DFT results

- rhombohedral AuCuCl$_{6}$ (space group R-3, no. 148): PBEsol+DMFT largest lasting moment of a d shell in the paramagnet 0.000 μB, largest instantaneous moment of a d shell 0.256 μB
- tetragonal VTa$_{3}$ (space group P4/mmm, no. 123): PBEsol+DMFT largest lasting moment of a d shell in the paramagnet 0.666 μB, largest instantaneous moment of a d shell 1.984 μB, mass enhancement of the quasiparticles 1.272
- tetragonal LaPd$_{2}$GeSi (space group I4mm, no. 107): PBEsol+DMFT largest lasting moment of a d shell in the paramagnet 0.010 μB, largest instantaneous moment of a d shell 0.749 μB, mass enhancement of the quasiparticles 1.013
- Pb2FeNbO6 (space group Fm-3m): PBEsol+DMFT (remark: not the ground state) largest lasting moment of a d shell in the paramagnet 4.677 μB, largest instantaneous moment of a d shell 4.707 μB
- tetragonal BaCo$_{2}$Sb$_{2}$ (space group I4/mmm, no. 139): PBEsol+DMFT largest lasting moment of a d shell in the paramagnet 0.528 μB, largest instantaneous moment of a d shell 1.449 μB, mass enhancement of the quasiparticles 1.833
- orthorhombic FePd$_{2}$Pt (space group Fmmm, no. 69): PBEsol+DMFT largest lasting moment of a d shell in the paramagnet 2.946 μB, largest instantaneous moment of a d shell 3.071 μB
- YRuGa (space group P-6m2): PBEsol+DMFT largest lasting moment of a d shell in the paramagnet 0.095 μB, largest instantaneous moment of a d shell 1.493 μB, mass enhancement of the quasiparticles 1.090
- orthorhombic titanium disilicide (TiSi$_{2}$) (space group Cmcm, no. 63), constrained to the ZrSi$_{2}$ lattice: PBEsol+DMFT largest lasting moment of a d shell in the paramagnet 0.086 μB, largest instantaneous moment of a d shell 1.633 μB, mass enhancement of the quasiparticles 1.133
- rhombohedral manganese hexafluorozirconate (MnZrF$_{6}$) (space group R-3, no. 148): PBEsol+DMFT largest lasting moment of a d shell in the paramagnet 4.911 μB, largest instantaneous moment of a d shell 4.920 μB
- tetragonal LuNiSiN (space group P4/nmm, no. 129): PBEsol+DMFT largest lasting moment of a d shell in the paramagnet 0.067 μB, largest instantaneous moment of a d shell 0.973 μB, mass enhancement of the quasiparticles 1.122
- MgFeNi2C (space group P4/mmm), -1.5% uniaxial strain along [100], other dimensions held: PBEsol+DMFT largest lasting moment of a d shell in the paramagnet 0.734 μB, largest instantaneous moment of a d shell 1.816 μB, mass enhancement of the quasiparticles 1.875
- MnCo3Ga2 (space group P2/m): PBEsol+DMFT largest lasting moment of a d shell in the paramagnet 3.427 μB, largest instantaneous moment of a d shell 3.610 μB
- trigonal RuPt$_{3}$Ni$_{2}$ (space group P3m1, no. 156): PBEsol+DMFT largest lasting moment of a d shell in the paramagnet 0.483 μB, largest instantaneous moment of a d shell 1.623 μB, mass enhancement of the quasiparticles 1.841
- 3R-molybdenum diselenide (space group R3m, no. 160), uniaxial [11-20] strain of -2%: PBEsol+DMFT largest lasting moment of a d shell in the paramagnet 0.066 μB, largest instantaneous moment of a d shell 1.746 μB
- orthorhombic ordered W$_{0.75}$Mo$_{0.25}$ (space group Cmcm, no. 63): PBEsol+DMFT largest lasting moment of a d shell in the paramagnet 0.037 μB, largest instantaneous moment of a d shell 1.710 μB, mass enhancement of the quasiparticles 1.024
- tetragonal CoPd$_{8}$ (space group I4/mmm, no. 139): PBEsol+DMFT largest lasting moment of a d shell in the paramagnet 1.931 μB, largest instantaneous moment of a d shell 2.023 μB